Simulation summary

Ni5Ge3 (space group P-62m)
functional: r2SCAN
volume: 12.3 Å³ per atom

ordered Ge0.2Si0.8 (space group Pnma)
functional: HSE06+D3
volume: 20.0 Å³ per atom

Y3C12Sb2 (space group P-3m1)
functional: rev-vdW-DF2
volume: 13.8 Å³ per atom

Sb3AsO6 (space group R-3m)
functional: r2SCAN+rVV10
volume: 16.8 Å³ per atom

MgNiB4 (space group Cmmm)
functional: r2SCAN
volume: 8.6 Å³ per atom

In2TiS5 (space group P-1)
functional: r2SCAN+rVV10
volume: 22.2 Å³ per atom

Zr5Mo (space group C2/m)
functional: r2SCAN
volume: 21.7 Å³ per atom

LiBe2InTe4 (space group I-4)
functional: r2SCAN+rVV10
volume: 26.8 Å³ per atom

HgPdPt2S4 (space group P42/mmc)
functional: r2SCAN
volume: 20.3 Å³ per atom

FeF4 (space group I41/a)
functional: HSE06
volume: 13.9 Å³ per atom

Ho2ReH6 (space group Fm-3m)
functional: r2SCAN
volume: 9.9 Å³ per atom

Ca3LaGe4 (space group Imm2)
functional: r2SCAN
volume: 25.2 Å³ per atom